DFT results

amorphous InGaZnO<sub>4</sub> generated with a cooling rate of 270 K/ps, O atom (neighbours Ga at 1.86 Å (which has 5 O), Zn at 1.94 Å (4 O), In at 2.13 Å (5 O); 2.62 Å from the defect) at an O vacancy (charge 0; the missing O was bonded to 2 Ga and 1 Zn; nearest metals Zn at 1.6 Å, Ga at 1.8 Å, Ga at 1.8 Å, Zn at 3.2 Å and In at 3.4 Å), 1 eV broadening, energies calibrated against the measured ZnO peak by LAK with a full core hole on r2SCAN geometries (remark: not checked against measurements; a learned potential made the glass) => oxygen K-edge photoabsorption cross section at peak 1 of 3 1.02 Mb, O K-edge XANES peak height (absolute cross section, 2nd of 3 peaks) 0.55 Mb, peak absorption cross section σ<sub>peak</sub> at the oxygen K edge (3rd peak out of 3) 0.40 Mb